First-principles data

Nb2Ti3C4 [C2/m, No. 12], N_C (next to 1 Nb and 5 Ti), 1 of 12 replaced
functional: DFT-r2SCAN
energy of substitution: -1.84 eV

germanium(IV) sulfide [I-42d, No. 122], Rh_Ge, 1 of 10 replaced
functional: DFT (LDA)
remark: doubtful: it includes the strain energy of another functional's geometry
energy of substitution: 2.04 eV

CoLa2MgC [P4/mmm, No. 123], Si_C, 1 of 6 replaced
functional: DFT-r2SCAN
energy of substitution: 0.28 eV

ZnPdY [P31m, No. 157], Ga_Zn, 1 of 9 replaced
functional: vdW-DF-cx
remark: doubtful: it includes the strain energy of another functional's geometry
energy of substitution: -0.52 eV

AgPd5P [P4/mmm, No. 123], Cd_Ag, 1 of 4 replaced
functional: r2SCAN+SOC
remark: doubtful: it includes the strain energy of another functional's geometry
energy of substitution: -1.13 eV

AlGa3P3As [Pmm2, No. 25], O_P (site 3 of 6), 1 of 12 replaced
functional: r2SCAN+D3(BJ)-ATM
energy of substitution: -0.31 eV

IrPt4Pd3 [C2/m], Zn substituting for Pd (next to 4 Pd and 8 Pt), 1 in 12
functional: r2SCAN+D3(BJ)-ATM
remark: doubtful: it includes the strain energy of another functional's geometry
energy of substitution: -1.32 eV

NiCo5S8 [F-43m, No. 216], Au_Ni, 1 of 4 replaced
functional: rev-vdW-DF2
remark: doubtful: it includes the strain energy of another functional's geometry
energy of substitution: 1.41 eV

Ag3AuSc2 [P4mm, No. 99], Ga_Au, 1 of 4 replaced
functional: vdW-DF3-opt2
remark: doubtful: it includes the strain energy of another functional's geometry
energy of substitution: 0.71 eV

Ge6Si5C3 [Cm], P substituting for C (next to 4 Ge), 1 in 6
functional: DFT-PBEsol
energy of substitution: -1.41 eV

niobium gallium carbide MAX phase, Al_Ga, 1 of 8 replaced
functional: vdW-DF-cx
remark: doubtful: it includes the strain energy of another functional's geometry
energy of substitution: 0.13 eV

stannite-type CZTSe, Rh_Sn, 1 of 4 replaced
functional: MS-B86bl
remark: doubtful: it includes the strain energy of another functional's geometry
energy of substitution: 1.40 eV

HfSnO4 [Pmmm], Bi substituting for Hf (site 2 of 2), 1 in 4
functional: DFT-r2SCAN
remark: doubtful
energy of substitution: 9.03 eV

La6SiGe2Se3 [P-1, No. 2], P_Ge, 1 of 6 replaced
functional: r2SCAN+rVV10
energy of substitution: -2.09 eV

rhombohedral tetracesium lead hexabromide, Au_Pb, 1 of 4 replaced
functional: DFT-PBEsol
energy of substitution: 2.90 eV

IrZr3 [C2, No. 5], Co_Ir, 1 of 8 replaced
functional: DFT (LDA)
remark: doubtful: it includes the strain energy of another functional's geometry
energy of substitution: 1.35 eV

orthorhombic yttrium orthoaluminate, B_Al, 1 of 8 replaced
functional: DFT-HSE06
energy of substitution: 3.57 eV

AlNb4C2P [P-6m2, No. 187], Ge_Al, 1 of 4 replaced
functional: r2SCAN+D3(BJ)-ATM
energy of substitution: 0.01 eV

SnGe11 [P31m], Si substituting for Ge (site 3 of 5), 1 in 66
functional: SevenNet-0 (machine-learned potential)
energy of substitution: 0.03 eV

stannite-type CdCu2SiTe4, vanadium at the Cd position, 1 of 4 replaced
functional: PET-OMat-S (machine-learned potential)
energy of substitution: 1.33 eV

Sc5Si3 [P6_3/mcm, No. 193], In_Si, 1 of 12 replaced
functional: PET-OMat-S (machine-learned potential)
energy of substitution: 1.33 eV

NbPd2Al3 [P4/mmm], Mn substituting for Nb, 1 in 4
functional: MS-B86bl
remark: doubtful: it includes the strain energy of another functional's geometry
energy of substitution: 0.39 eV

red lead (Pb3O4), Se_O (site 2 of 2), 1 of 16 replaced
functional: DFT-HSE06
remark: doubtful: it includes the strain energy of another functional's geometry
energy of substitution: 2.09 eV

γ-nickel(II) orthosilicate, Li_Ni, 1 of 8 replaced
functional: r2SCAN+rVV10
energy of substitution: -1.16 eV